Calculated properties

rev-vdW-DF2 gives COOH adsorbed on Co/Si-terminated CoSi(100) a shortest interfacial O–Si bond, adsorbate O to surface Si of 1.81 Å, a shortest interfacial C–Co bond, adsorbate C to surface Co of 1.85 Å, a shortest interfacial C–Si bond, adsorbate C to surface Si of 2.38 Å, a maximum O–C bond distance in the adsorbate of 1.33 Å and a r(O–H) within the adsorbate of 0.98 Å.
rev-vdW-DF2 gives O2 adsorbed on Si-terminated C54-TiSi2(111) (remark: some starts fell apart, so it may be short-lived) a shortest interfacial O–Si bond, adsorbate O to surface Si of 1.69 Å, a shortest interfacial O–Ti bond, adsorbate O to surface Ti of 1.92 Å and an O–O bond length in the adsorbate of 1.49 Å.
r2SCAN+rVV10 predicts that Si(OEt)4 adsorbed on bare Si0.5Ge0.5(100), with buckled dimers (p(2×2)) (coverage 0.82 per nm², intact) (remark: one random arrangement of the alloy) has a closest bonding distance of adsorbate O to surface Si of 1.88 Å, a largest change in d(Si–O) from the free to the adsorbed molecule of 0.094 Å, a largest change in d(C–O) from the free to the adsorbed molecule of 0.073 Å and a largest adsorption-induced change in C-C bond length of -0.012 Å.
r2SCAN+rVV10 gives acetic acid adsorbed on dried amorphous SiO2, with strained, exposed Si and 1.4 free OH per nm² (coverage 0.69 per nm², intact) (remark: one small patch, and a learned potential made the glass; the surface is metastable, as it has a lower form; at best metastable, as a reacted form is lower in r2SCAN+rVV10) a closest bonding distance of adsorbate O to surface Si of 1.79 Å, a H-bond distance (shortest), adsorbate O-H donor, H···O acceptor of 1.42 Å, a largest change in d(O–H) from the free to the adsorbed molecule of 0.097 Å, a largest change in d(C–O) from the free to the adsorbed molecule of -0.078 Å and a largest adsorption-induced change in C-C bond length of -0.017 Å.
r2SCAN+rVV10 gives atomic O adsorbed on β-Si3N4(0001) with 6.0 Cl and 6.0 NH per nm² (coverage 0.67 per nm²) (remark: at best metastable, as a reacted form is lower in r2SCAN+rVV10; a bond of the surface opens) a closest bonding distance of adsorbate O to surface Si of 1.64 Å and a closest bonding distance of adsorbate O to surface N of 1.43 Å.
rev-vdW-DF2 predicts that CH3OH adsorbed on Si-terminated MnP-type RhSi(011) (axes b < a < c) has a shortest interfacial O–Si bond, adsorbate O to surface Si of 1.95 Å, a maximum C–H bond distance in the adsorbate of 1.10 Å, a r(C–O) within the adsorbate of 1.47 Å and a r(O–H) within the adsorbate of 0.99 Å.
RPBE predicts that OH adsorbed on the clean NiSi(010) surface, indexed in the Pnma setting with b shortest (coverage 0.89 per nm², intact) (remark: the thin slab distorts; the surface is metastable, as it has a lower form) has a closest bonding distance of adsorbate O to surface Si of 1.68 Å.
rev-vdW-DF2 gives adsorbed SiCl2OH on silicon-terminated MoSi2(10-11) (hexagonal polymorph) a shortest interfacial O–Si bond, adsorbate O to surface Si of 1.87 Å, a shortest interfacial Si–Mo bond, adsorbate Si to surface Mo of 2.48 Å, a shortest bond between an Si atom of the adsorbate and an Si atom of the surface of 2.76 Å, a r(O–H) within the adsorbate of 0.98 Å, a r(O–Si) within the adsorbate of 1.85 Å and a maximum Si–Cl bond distance in the adsorbate of 2.12 Å.